r2SCAN run on MgCuP [P-62m], (10-10) surface, 16.3 Å film finished: surface formation energy = 1.12 J m-2
r²SCAN+SOC run on hexagonal Hf6VAs2(10-10) [P-62m, hexagonal], slab thickness = 12.7 Å (remark: doubtful: it includes the strain energy of another functional's geometry) finished: surface formation energy = 1.53 J m-2
LDA run on Sc3Pt2 [P-3m1], (10-10) surface, 7.9 Å film (remark: doubtful: it includes the strain energy of another functional's geometry) finished: surface formation energy = 1.91 J m-2
HSE12s+SOC run on tetragonal CaY2Au3(110) [P4/mmm, tetragonal], slab thickness = 10.1 Å (remark: doubtful: it includes the strain energy of another functional's geometry) finished: surface formation energy = 0.91 J m-2
HSE06 run on monoclinic Bi2Ti2O7(110) [C2/m, monoclinic], slab thickness = 5.6 Å finished: surface formation energy = 0.65 J m-2
r²SCAN+SOC run on monoclinic Mg5In2Sn2(001) [C2/m, monoclinic], slab thickness = 6.2 Å (remark: doubtful: it includes the strain energy of another functional's geometry) finished: surface formation energy = 0.61 J m-2
PBEsol+D3(BJ) run on AlSiP3 [Pnma], (100) surface, 11.7 Å film (remark: doubtful: it includes the strain energy of another functional's geometry) finished: surface formation energy = 1.27 J m-2
r²SCAN+SOC run on trigonal TaMoAs2(10-10) [P-3m1, trigonal], slab thickness = 8.6 Å finished: surface formation energy = 1.49 J m-2
r2SCAN run on orthorhombic Cr2CoC(100) [Pnma, orthorhombic], slab thickness = 7.7 Å (remark: doubtful: it includes the strain energy of another functional's geometry) finished: surface formation energy = 2.94 J m-2
HSE03+SOC run on rhombohedral CaTaN2(10-10) [R-3m, rhombohedral], slab thickness = 4.5 Å (remark: doubtful: it includes the strain energy of another functional's geometry) finished: surface formation energy = 2.56 J m-2
PET-OMat-S (machine-learned potential) run on rhombohedral PtNiO2(11-20) [R-3m, rhombohedral], slab thickness = 7.1 Å (remark: not the ground state) finished: surface formation energy = 1.05 J m-2
PET-MAD-S 1.6 (machine-learned potential) run on trigonal Mg2B(11-20) [P-3m1, trigonal], slab thickness = 7.8 Å finished: surface formation energy = 1.20 J m-2
HSE06 run on Ti5WCo4 [P4/mmm], (110) surface, 6.4 Å film (remark: doubtful: it includes the strain energy of another functional's geometry) finished: surface formation energy = 2.21 J m-2
PBEsol run on tetragonal NdAuSb2(100) [P4/nmm, tetragonal], slab thickness = 6.6 Å finished: surface formation energy = 0.90 J m-2
r²SCAN+SOC run on rhombohedral Pd4Ag(10-11) [R-3m, rhombohedral], slab thickness = 9.5 Å (remark: doubtful: it includes the strain energy of another functional's geometry) finished: surface formation energy = 1.65 J m-2
PET-OMat-S (machine-learned potential) run on trigonal Ni3Cu2Ga(10-10) [P-3m1, trigonal], slab thickness = 10.3 Å finished: surface formation energy = 1.88 J m-2
r2SCAN run on orthorhombic Nb6Mo5Mn(001) [Immm, orthorhombic], slab thickness = 13.4 Å finished: surface formation energy = 2.77 J m-2
r2SCAN run on trigonal Cd2ZnS2Te(11-20) [P3m1, trigonal], slab thickness = 8.3 Å finished: surface formation energy = 0.20 J m-2
MACE-MPA-0 (machine-learned potential) run on Sc4BBr3Cl2 [C2/m], (010) surface, 7.2 Å film finished: surface formation energy = 0.75 J m-2
r2SCAN run on monoclinic La2AlSi(100) [P2_1/m, monoclinic], slab thickness = 5.8 Å finished: surface formation energy = 1.08 J m-2
r2SCAN run on monoclinic InSn3Bi(001) [P2_1/m, monoclinic], slab thickness = 8.7 Å (remark: doubtful: it includes the strain energy of another functional's geometry) finished: surface formation energy = 0.25 J m-2
PET-OMat-S (machine-learned potential) run on tetragonal ScTiPd2(110) [P4/mmm, tetragonal], slab thickness = 4.5 Å finished: surface formation energy = 1.19 J m-2
PBEsol run on monoclinic K2HOBr(100) [P2_1/m, monoclinic], slab thickness = 19.0 Å finished: surface formation energy = 0.19 J m-2
PET-OMat-S (machine-learned potential) run on tetragonal CoPtNi2(100) [I4/mmm, tetragonal], slab thickness = 5.4 Å finished: surface formation energy = 2.24 J m-2
HSEsol run on Sc3Zr [P4/mmm], (110) surface, 11.3 Å film (remark: doubtful: it includes the strain energy of another functional's geometry) finished: surface formation energy = 1.31 J m-2
r2SCAN run on WMo3C4 [Pmn21], (100) surface, 7.2 Å film finished: surface formation energy = 3.67 J m-2
r2SCAN run on tetragonal ordered Ba0.5Ca0.5(100) [P4/nmm, tetragonal], slab thickness = 9.3 Å finished: surface formation energy = 0.41 J m-2
vdW-DF3-opt2 run on tetragonal Cs2CaF4(001) [I4/mmm, tetragonal], slab thickness = 22.1 Å finished: surface formation energy = 0.23 J m-2
PBEsol run on tetragonal ordered CdS0.5Se0.5(110) [I4_1/amd, tetragonal], slab thickness = 7.8 Å finished: surface formation energy = 0.57 J m-2
r²SCAN+SOC run on In2Te [P-3m1], (0001) surface, 22.1 Å film finished: surface formation energy = 0.31 J m-2
r2SCAN run on orthorhombic Pd2Bi(110) [Cmc2_1, orthorhombic], slab thickness = 10.1 Å finished: surface formation energy = 0.57 J m-2
MACE-MPA-0 (machine-learned potential) run on L12 MnPd3(111), slab thickness = 4.4 Å finished: surface formation energy = 1.35 J m-2